{"compound": "Cs3Tl3SrBr8", "space_group": "R-3m", "method": "r2SCAN+rVV10", "in-plane (ab) hole effective mass [m₀]": 1.5, "hole eff. mass (c direction) [m₀]": 2.9}
{"compound": "TlPdPS4", "space_group": "I4/mcm", "method": "r2SCAN+rVV10 shifted to the HSE06 gap", "calculated absorption onset relative to the band gap [eV]": 0.47, "lowest photon energy with direct absorption coefficient α_dir ≥ 10 μm⁻¹ [eV]": 3.09, "direct absorption coefficient at 589 nm [per μm]": 0.00, "ideal solar cell efficiency η (thickness L = 0.5 μm, direct absorption) [%]": 10.7}
{"compound": "AgPuF6", "space_group": "P-31c", "method": "r2SCAN", "ΔE_f [eV/atom]": -2.88}
{"compound": "RbZnScCl6", "space_group": "P-31c", "method": "r2SCAN+rVV10", "electron effective mass m* [m₀]": 4.30}
{"compound": "BaSrZn2Bi4", "space_group": "I4mm", "method": "r2SCAN+rVV10", "cell volume per atom [Å3/atom]": 30.4}
{"compound": "LiClO4·3H2O", "space_group": "P63mc", "method": "r2SCAN+rVV10", "bulk modulus under hydrostatic loading [GPa]": 25.4}
{"compound": "AcGaHfO5", "space_group": "C2/c", "method": "r2SCAN", "energy separation between the two highest valence bands [eV]": 0.00}
{"compound": "CrCl2", "space_group": "Pnnm", "method": "r2SCAN+U", "magnitude of the Cl quadrupole coupling constant [MHz]": 19.0, "max. NQR freq. (Cl) [MHz]": 9.49}